PBEsol run on La₂NiAu₂ (C2/m), (010) face, 6.0 Å thick film finished: surface formation energy = 1.19 J m⁻²